Within rev-vdW-DF2, the dissociation step N₂H₄(ad) → 2 NH₂(ad) on Ru(101̄5) initially covered with 1.8 × 10¹⁴ acac per cm² (1.69 nm² cell, acac: acetylacetonate) (remark: this method missed its lab check on clean surfaces' barriers; the clean surface's cell may differ in width) is found to have a ΔETS relative to the clean surface (gas-phase reference for both) of -0.39 eV.
Within r²SCAN+rVV10//rev-vdW-DF2, the reaction H₂O* + F* → HF* + OH* on Rh(111) precovered with 11.9 F per nm² (1.01 nm² cell) (remark: the same calculation in rev-vdW-DF2 missed its lab check on clean surfaces' barriers; the barrier may be too low, as DFT didn't follow the whole path; the slab's lower magnetic state isn't used; it binds differently on the clean surface) is found to have a ΔETS relative to the clean surface (gas-phase reference for both) of 1.04 eV.
the reaction Ni(CH2CHCH2)2* → Ni(CH2CHCH2)* + CH2CHCH2* on Ni-terminated δ-Ni2Si(100) (axes b < a < c) precovered with 5.7 Cl per nm² (1.05 nm² cell) was studied in rev-vdW-DF2 (remark: this method missed its lab check on clean surfaces' barriers; the saddle has no imaginary mode on a rigid slab; close to its periodic image, so may depend on the cell's size; it binds differently on the clean surface), where its ΔETS relative to the clean surface (gas-phase reference for both) equals 1.52 eV.
the reaction N2H4* + I* → NH2NH* + HI* on Mo(321) precovered with 5.4 I per nm² (1.11 nm² cell) was studied in RPBE//rev-vdW-DF2 (remark: the layer rearranges into a higher form than its reference, and a lower one may exist; it binds differently on the clean surface), where its ΔETS relative to the clean surface (gas-phase reference for both) equals 1.65 eV.
Within r²SCAN+rVV10//rev-vdW-DF2, the reaction CH3CH2OH* → CH3CHOH* + H* on Ir(111) precovered with 2.5 Me-amd per nm² (1.61 nm² cell, Me-amd: N,N'-dimethylacetamidinate) (remark: the same calculation in rev-vdW-DF2 missed its lab check on clean surfaces' barriers; it binds differently on the clean surface; the clean surface's cell may differ in width) is found to have a ΔETS relative to the clean surface (gas-phase reference for both) of 0.16 eV.
the elementary step Al(CH₃)F* → Al(CH₃)* + F* on RhAl(110) (Al/Rh termination) precovered with 6.9 Al(CH₃) nm⁻² (1.01 nm² cell) was studied in RPBE//rev-vdW-DF2 (remark: the saddle has no imaginary mode on a rigid slab; the surface itself rearranges; the layer rearranges into a higher form than its reference, and a lower one may exist), where its ΔETS relative to the clean surface (gas-phase reference for both) equals 2.84 eV.
the reaction SiH3Cl* → SiH3* + Cl* on Si-terminated MnP-type RhSi(011) (axes b < a < c) precovered with 4.4 PF3 per nm² (1.58 nm² cell) was studied in r²SCAN+rVV10//rev-vdW-DF2 (remark: the same calculation in rev-vdW-DF2 missed its lab check on clean surfaces' barriers; it binds differently on the clean surface; the clean surface's value is doubtful), where its ΔETS relative to the clean surface (gas-phase reference for both) equals 1.68 eV.
the elementary step Co(CH₂CHCH₂)(CO)₃* → Co(CH₂CHCH)(CO)₃* + H* on CoSi(100) (Co/Si termination, I precoverage 5.1 nm⁻²) (1.56 nm² cell) was studied in RPBE//rev-vdW-DF2 (remark: it binds differently on the clean surface), where its ΔETS relative to the clean surface (gas-phase reference for both) equals 3.97 eV.
Within r²SCAN+rVV10//rev-vdW-DF2, the reaction Ti(CH3)Cl3* + H* → TiCl3* + CH4* on Al-terminated γ-TiAl(110) precovered with 8.8 H per nm² (1.37 nm² cell) (remark: the same calculation in rev-vdW-DF2 missed its lab check on clean surfaces' barriers; the slab's lower magnetic state isn't used) is found to have a ΔETS relative to the clean surface (gas-phase reference for both) of -0.23 eV.
Within RPBE//rev-vdW-DF2, the reaction TiCpCl3* → Ti(cyclo[CCHCHCHCH])Cl3* + H* on Al-terminated Al3Ti(110) precovered with 2.9 CH3CH(CH2)CH3 per nm² (1.4 nm² cell) (remark: the layer rearranges into a higher form than its reference, and a lower one may exist; the search may have missed a lower arrangement of the layer) is found to have a ΔETS relative to the clean surface (gas-phase reference for both) of 1.38 eV.
the reaction Ni(dmap)2* → Ni(CH3N(CH3)CH2C(CH3)O)(dmap)* + H* on Ni/Si-terminated NiSi(111) precovered with 2.6 H per nm² (1.54 nm² cell, dmap: 1-dimethylamino-2-propoxide) was studied in r²SCAN+rVV10//rev-vdW-DF2 (remark: the same calculation in rev-vdW-DF2 missed its lab check on clean surfaces' barriers; the layer rearranges into a higher form than its reference, and a lower one may exist; the clean surface was searched harder than the layer), where its ΔETS relative to the clean surface (gas-phase reference for both) equals 0.70 eV.
the reaction Ir(CO)2* → Ir(CO)* + CO* on Si-terminated IrSi(011) (axes b < a < c) precovered with 15.3 Si per nm² (1.57 nm² cell) was studied in RPBE//rev-vdW-DF2 (remark: the barrier may be too high, as the path starts above the reactants' lowest state; the surface itself rearranges; the layer is metastable; the clean surface was searched harder than the layer), where its ΔETS relative to the clean surface (gas-phase reference for both) equals -0.55 eV.